Calculated properties

1. ThCu2Si2 (space group I4/mmm): r2SCAN shear modulus μ 80 GPa, Young's modulus of elasticity 202 GPa